First-principles data

* brannerite-type CdV2O6 [C2/m], Cl on O's site, site 4i at 0.33 0 0.87: r2SCAN with HSE06 band edges (remark: further charges may be stable) (1+/0) level relative to the valence band maximum 2.36 eV, donor ionization energy (1+/0) 1.33 eV
* rhombohedral SmOF, O_i: r2SCAN with HSE06 band edges (remark: 4f levels left out) (2+/1+) level relative to the valence band maximum 0.79 eV, (2+/1+) level's depth below the conduction band minimum 5.45 eV, (1+/0) level relative to the valence band maximum 0.95 eV, donor ionization energy (1+/0) 5.29 eV, acceptor ionization energy (0/1−) 2.39 eV, (0/1−) level's depth below the conduction band minimum 3.85 eV
* BeZnGe2As4 [No. 82], V_As: DD-RSH-CAM (1+/0) level relative to the valence band maximum 0.27 eV, donor ionization energy (1+/0) 1.07 eV, acceptor ionization energy (0/1−) 0.57 eV, (0/1−) level's depth below the conduction band minimum 0.77 eV
* monoclinic HfO2 [P21/c], Sr on Hf's site next to Zr on Hf's site: PBE0 (remark: the host may rearrange around Sr_Hf–Zr_Hf(+1)) (1+/0) level relative to the valence band maximum 1.10 eV
* ZnWO4 [No. 13], Cl_O, on the 4g position, fractional coordinates 0.24, 0.12, 0.6: HSE06 hybrid DFT (1+/0) level relative to the valence band maximum 3.39 eV, donor ionization energy (1+/0) 0.99 eV, acceptor ionization energy (0/1−) 3.59 eV, (0/1−) level's depth below the conduction band minimum 0.80 eV
* In6TeO12 [No. 148], In_Te: DD-RSH-CAM (remark: further charges may be stable) (0/2−) level relative to the valence band maximum 1.36 eV, (0/2−) level's depth below the conduction band minimum 2.58 eV, (2−/3−) level relative to the valence band maximum 2.59 eV, (2−/3−) level's depth below the conduction band minimum 1.35 eV
* BeCdSn2As4 [No. 82], Sb_Sn, Wyckoff 2d, x = 0, y = 0.5, z = 0.75: r2SCAN+rVV10 with HSE06 band edges (1+/0) level relative to the valence band maximum 0.83 eV, donor ionization energy (1+/0) 0.01 eV
* RuC4O4 [No. 72], V_O, Wyckoff 8j, x = 0.09, y = 0.4, z = 0: DD-RSH-CAM acceptor ionization energy (0/1−) 1.81 eV, (0/1−) level's depth below the conduction band minimum 2.50 eV, (1−/2−) level relative to the valence band maximum 2.40 eV, (1−/2−) level's depth below the conduction band minimum 1.91 eV